Simulation summary

Calculations on the transition state of the gas-phase silylation Ni(Me-amd)2 + SiH4 → Ni(Me-amd)(SiH3) + HMe-amd (triplet path; HMe-amd: N,N'-dimethylacetamidine, Me-amd: N,N'-dimethylacetamidinate) with ωB97X-D3(BJ) yield an imaginary frequency magnitude of 1289 cm^-1, a length of the additional Ni-H bond between the two reactants of 1.77 Å, a Mayer bond order for the additional inter-reactant Ni-H bond of 0.23, an overall charge on the first reactant's atoms by Hirshfeld (stockholder) partitioning of 0.08 e and a net spin population on the first reactant fragment of 1.88.
Calculations on layered hexagonal (held flat) BeO with Zn on 50% of the cation sites (stress-free, one quasi-random Be24Zn24O48 cell) with LDA (remark: not checked against measurements) yield a unit-cell parameter a of 3.009 Å and a cell parameter c of 4.671 Å.
With DD-r2SCAN, we obtain for a pair made of nitrogen at the oxygen position and calcium at the yttrium position in cubic yttrium(III) oxide [Ia-3] (charge-state-specific ground-state geometry) (remark: not checked against measurements) a charge-state +2 relaxation volume, Fermi level pinned to the valence band edge of 8.4 Å³ and a trace of the relaxation volume tensor for q = +2, EF at the CBM of 17.7 Å³.
With ωB97X-D3(BJ), we obtain for the reactant-side complex (gas-phase protolysis, PtCl2(CO)2 + CH3SH → Pt(CH3S)Cl(CO)2 + HCl) (calculated as a singlet) an interatomic distance R(Pt-Cl) for the bond cleaved during the reaction of 2.30 Å, a Pt-Cl Mayer bond order (bond broken by the reaction) of 0.77, an interatomic distance R(H-S) for the bond cleaved during the reaction of 1.34 Å, a H-S Mayer bond order (bond broken by the reaction) of 0.96, a d(Pt–S) for the bond formed by the reaction of 3.24 Å and a Pt–S Mayer BO (bond made in the reaction) of 0.15.